LiCuF$_2$ in R-3m / r2SCAN+rVV10 / magnetic moment 0.00 μB/atom
Cu$_7$Al in Fm-3m / r²SCAN / volume 11.8 Å³/atom
CsRh$_2$P$_2$ in I4/mmm, wavelength: 633, thickness: 10 / r2SCAN+rVV10, from the optical spectrum / plasma energy of the free electrons 3.43 eV
Ba$_4$Pd$_3$Si$_2$P$_3$ in R3 / r²SCAN / formation energy -0.93 eV/atom
ThAsSe in P4/nmm / r2SCAN+rVV10 / width of the hyperbolic range of photon energy 1.12 eV / chroma C* 10 / lightness L* 58 / redness a* 5 / yellowness b* -9 / least plasma energy over polarisations 1.31 eV
AuCrS2 in R-3m, no. 166 / r²SCAN / calculated least direct gap 1.83 eV
BaBr$_2$ in Pbcm / r2SCAN+rVV10 / calculated band gap 4.58 eV
NaGaBr$_4$ in I4$_1$/a / r2SCAN+rVV10 / density 3.90 g/cm³ / energy above competing phases 30 meV/atom / cohesive energy 2.90 eV/atom
L21 Ru$_2$MnGa / r²SCAN / magnetic moment 0.00 μB/atom
LiCuAl$_5$ in P4/mmm / r²SCAN / density 3.06 g/cm³ / cohesive energy 3.45 eV/atom / states at Fermi level 0.296 per eV per atom
Y3Al in Pm-3m, wavelength: 633, thickness: 10 / GGA-PBEsol / mean absorption of a small sphere in water from 700 to 1350 nm 3.4 μm² per μm³ / mean ε2 of the transitions between bands from 800 to 2500 nm 34.7
ScMg$_2$Al in P4/mmm / r²SCAN / formation energy -0.20 eV/atom
K3AgF4 in Pm-3m / r²SCAN / density 3.56 g/cm³ / energy above competing phases 27 meV/atom / cohesive energy 3.58 eV/atom
Mg$_6$Al$_6$Ge$_4$S$_{19}$ in Pm / r2SCAN+rVV10 / density 2.72 g/cm³ / energy above competing phases 57 meV/atom / cohesive energy 4.25 eV/atom
LaScS$_2$ in R-3m / r2SCAN+rVV10 / formation energy -2.27 eV/atom
TaH in P6$_3$mc, element: H / PET-OMat, harmonic (on a structure that the potential relaxed and DFT didn't) / lowest optical phonon at Γ (negative if imaginary) by a learned potential 53 cm⁻¹ / highest phonon at Γ without the LO shift by a learned potential 1511 cm⁻¹ / lowest phonon among the waves that double the cell (negative if imaginary) by a learned potential 40 cm⁻¹ / most imaginary phonon (negative, or 0 if there is none) by a learned potential 0 cm⁻¹ / top of the phonon spectrum by a learned potential 1535 cm⁻¹ / mean phonon frequency by a learned potential 748 cm⁻¹
K2Mg(CO3)2 in R-3m / r²SCAN / density 2.80 g/cm³ / energy above competing phases -12 meV/atom / cohesive energy 5.30 eV/atom [measured: density 2.671 g/cm³ (single crystal)]
half-Heusler LiAuSb / GGA-PBE / density 8.29 g/cm³ / energy above competing phases -80 meV/atom / cohesive energy 2.92 eV/atom / states at Fermi level 0.40 per eV per atom
LiTa$_2$S$_4$ in P-3m1 / r2SCAN with the coupling to phonons / Sommerfeld coefficient γ in r2SCAN 9.01 mJ/(mol K²)
Pb$_2$Ta$_2$O$_7$ in Ima2 / r²SCAN / electronic permittivity by r2SCAN 5.74
Bi2Ga4O9 in Pbam / r²SCAN / density 7.14 g/cm³ / energy above competing phases -21 meV/atom / cohesive energy 4.61 eV/atom
CaGeO$_2$(OH)$_2$ in Fdd2 / r²SCAN / electronic permittivity by r2SCAN 2.96
YOBr$_3$ in Cmc2$_1$ / HSE / calculated least direct gap 2.31 eV
Mo$_2$NiAl$_2$B$_2$ in Cmmm / r²SCAN / formation energy -0.52 eV/atom